First-principles data

harmonic transition-state theory on optB88-vdW//rev-vdW-DF2 run on the reaction Al(CH3)3* → Al(CH3)2* + CH3* on Ru(0001) precovered with 5.9 Cl per nm², 1.02 nm² cell (remark: the same calculation in rev-vdW-DF2 missed its lab check on clean surfaces' barriers; may be too fast, as any rise to the separated fragments isn't counted) finished: log₁₀ of the forward rate constant kf (s⁻¹) at 200 °C = 11.5, log₁₀ of the forward rate constant kf (s⁻¹) at 300 °C = 11.8, log₁₀ of the forward rate constant kf (s⁻¹) at 400 °C = 11.9, log10(reaction probability per collision from the gas) at 300 °C, site blocking by the layer ignored = 0.0
harmonic transition-state theory on r²SCAN+rVV10//rev-vdW-DF2 run on reaction Rh(C2H4)2(acac)* → Rh(CH3C(O)CHC(CH2)O)(C2H4)2* + H* on Rh(211) precovered with 11.2 H per nm², 1.78 nm² cell, acac: acetylacetonate (remark: the same calculation in rev-vdW-DF2 missed its lab check on clean surfaces' barriers; the slab's lower magnetic state isn't used; may be too fast, as any rise to the separated fragments isn't counted) finished: log₁₀ of the forward rate constant kf (s⁻¹) at 200 °C = 10.5, log₁₀ of the forward rate constant kf (s⁻¹) at 300 °C = 10.8, log₁₀ of the forward rate constant kf (s⁻¹) at 400 °C = 11.1
harmonic transition-state theory on optB88-vdW//rev-vdW-DF2 run on *CoH(PF3)4 decomposition to *CoH(PF3)3 + *PF3 over the Si-terminated (111) facet of CoSi2 already covered by 4.7 I adatoms per nm², A = 1.49 nm² (remark: the same calculation in rev-vdW-DF2 missed its lab check on clean surfaces' barriers; only an estimate, as no saddle converged; may be too fast, as any rise to the separated fragments isn't counted) finished: log₁₀ of the forward rate constant kf (s⁻¹) at 200 °C = -5.1, log₁₀ of the forward rate constant kf (s⁻¹) at 300 °C = -1.8, log₁₀ of the forward rate constant kf (s⁻¹) at 400 °C = 0.6, log10(reaction probability per collision from the gas) at 300 °C, site blocking by the layer ignored = -13.8
harmonic transition-state theory on r²SCAN+rVV10//rev-vdW-DF2 run on CH3CH(CH2)CH3 transfer from Al(CH3CH(CH2)CH3)3F* to RuF4* forming Al(CH3CH(CH2)CH3)2F* and Ru(CH3CH(CH2)CH3)F4* on Al/Ru-terminated RuAl(110) (remark: the same calculation in rev-vdW-DF2 missed its lab check on barriers; the energy of spin polarization is rev-vdW-DF2's; the barrier may be too low, as DFT didn't follow the whole path; the slab's lower magnetic state isn't used) finished: log10 k_fwd (s⁻¹ per site, unit coverages) at 200 °C = 4.2, log10 k_fwd (s⁻¹ per site, unit coverages) at 300 °C = 5.8, log10 k_fwd (s⁻¹ per site, unit coverages) at 400 °C = 7.0
harmonic transition-state theory on optB88-vdW//rev-vdW-DF2 run on reaction MoO2(acac)2* → MoO2(acac)* + acac* on Mo(110) precovered with 14.3 Zn per nm², 1.75 nm² cell, acac: acetylacetonate (remark: the same calculation in rev-vdW-DF2 missed its lab check on clean surfaces' barriers; DFT didn't follow the whole path; may be too fast, as any rise to the separated fragments isn't counted) finished: log₁₀ of the forward rate constant kf (s⁻¹) at 200 °C = 2.8, log₁₀ of the forward rate constant kf (s⁻¹) at 300 °C = 4.7, log₁₀ of the forward rate constant kf (s⁻¹) at 400 °C = 6.0, log10 of the reactive sticking coefficient at 300 °C = 0.0
harmonic transition-state theory on r²SCAN+rVV10//rev-vdW-DF2 run on elementary step Al(CH3)2Cl* → Al(CH3)Cl* + CH3* on NiAl(110) (Al/Ni termination) precovered with 7.5 CH3 per nm², A = 0.94 nm² (remark: the same calculation in rev-vdW-DF2 missed its lab check on clean surfaces' barriers; an adsorbed state may be short-lived; the layer has a lower arrangement that the search missed; the barrier may be far too high, as the path may not begin at the reactant's lowest pose; the saddle has no imaginary mode on a rigid slab; the layer rearranges into a higher form than its reference, and a lower one may exist; may be too fast, as any rise to the separated fragments isn't counted) finished: log₁₀ of the forward rate constant kf (s⁻¹) at 200 °C = -1.4, log₁₀ of the forward rate constant kf (s⁻¹) at 300 °C = 0.5, log₁₀ of the forward rate constant kf (s⁻¹) at 400 °C = 1.8
harmonic transition-state theory on r²SCAN+rVV10//rev-vdW-DF2 run on adsorbed BF + adsorbed H → adsorbed HF + adsorbed B over Ir(100) (remark: the same calculation in rev-vdW-DF2 missed its lab check on barriers) finished: log10 k_fwd (s⁻¹ per site, unit coverages) at 200 °C = -9.2, log10 k_fwd (s⁻¹ per site, unit coverages) at 300 °C = -5.3, log10 k_fwd (s⁻¹ per site, unit coverages) at 400 °C = -2.6, log10 of the reverse rate coefficient in s⁻¹ per surface site at 300 °C, for unit coverages of the reacting species = 8.3
harmonic transition-state theory on optB88-vdW//rev-vdW-DF2 run on the reaction Mo((CH3)3CN)2(N(CH3)2)2* → Mo((CH3)3CN)2(N(CH3)2)* + N(CH3)2* on Si-terminated tetragonal MoSi2(112) precovered with 4.8 CH3 per nm², 1.65 nm² cell (remark: the same calculation in rev-vdW-DF2 missed its lab check on clean surfaces' barriers; the surface itself rearranges; the layer rearranges into a higher form than its reference, and a lower one may exist; may be too fast, as any rise to the separated fragments isn't counted) finished: log₁₀ of the forward rate constant kf (s⁻¹) at 200 °C = -12.6, log₁₀ of the forward rate constant kf (s⁻¹) at 300 °C = -9.1, log₁₀ of the forward rate constant kf (s⁻¹) at 400 °C = -6.6, log10(reaction probability per collision from the gas) at 300 °C, site blocking by the layer ignored = -20.8